CCSD(T)//PBE0-D3(BJ) run on gas-phase reaction GeF2(OH)2 → GeF(OH)2 + F finished: bond dissociation enthalpy at 298 K = 537.3 kJ/mol
scalar-relativistic PBE0 run on Be–Cd pair (neutral atoms, isolated), lowest electronic state found, head-on collision, by centre-of-mass energy (remark: not checked against measurements) finished: internuclear separation at closest approach for E = 1 eV = 2.034 Å, internuclear separation at closest approach for E = 3 eV = 1.741 Å, internuclear separation at closest approach for E = 10 eV = 1.370 Å, internuclear separation at closest approach for E = 30 eV = 1.065 Å, internuclear separation at closest approach for E = 100 eV = 0.791 Å, internuclear separation at closest approach for E = 300 eV = 0.568 Å
hybrid DFT (HSE06) run on rutile TiO2 (space group P4_2/mnm, #136), point defect Ta_i (remark: the guest may have taken a host atom's site; this charge state isn't settled) finished: shortest Ta–O bond length, q = +5 = 1.87 Å, shortest Ta–O bond length, q = +4 = 1.87 Å, shortest Ta–O bond length, q = +3 = 1.88 Å
PBE0-D3(BJ)//ωB97X-D3(BJ) run on gas-phase dissociative ionization e⁻ + BHMe2 → BHMe⁺ + CH3 + 2 e⁻ (remark: not checked against measurements) finished: thermochemical threshold E_th(0 K) = 11.43 eV
rev-vdW-DF2 run on the reaction cyclo[CH(SiCl2)CHCHCHCH]* → cyclo[CH(SiCl)CHCHCHCH]* + Cl* on Sc/Si-terminated ScSi(010) (axes c < a < b) (remark: not checked against measurements; the program warned about an electronic state) finished: reaction energy E_rxn, non-interacting separate adsorbates = 0.21 eV
optB88-vdW//r2SCAN+rVV10 run on amorphous Al2O3 surface with an OH density of 7.2 nm⁻², reaction O-H* + MoCl5 → O-MoCl4* + HCl at a full inhibitor layer of butyltrihydroxysilane (bound by Si(nBu)(OH)3 + OH* → SiC4H11O3* + H2O; 3.6 per nm²), less one molecule per cell,, 1.11 nm² cell (remark: not checked against measurements; a product has no bond to the surface, and might desorb; one patch of a glass that a learned potential made; the reference layer relaxed to a lower form; the separated products may be too high; the slab has a lower form) finished: reaction energy from the separated reactants to the separated products = -1.33 eV
DFT-PBEsol run on ZrO2:La (Pca2₁, 6.25% cation-site substitution, 1.56% of O sites vacant for charge balance), (001) film at -2% biaxial strain, one quasi-random Zr30La2O63 cell, single domain, axis 1 the long one and 3 along the polarization as counted from fluorite (remark: not checked against measurements; functionals disagree widely) finished: effective piezoelectric coefficient d33,f of a clamped film along the film normal = -2.97 pm/V
DFT-PBEsol run on antipolar orthorhombic Hf0.5Zr0.5O2 (space group Pbca) in which yttrium and titanium substitute for 6.25% and 3.12% of the cations, respectively, and 1.56% of the oxygen sites are left empty to compensate, stress-free, one quasi-random Zr15Hf14Y2TiO63 cell (remark: not checked against measurements) finished: calculated band gap (counting any defect levels) = 3.23 eV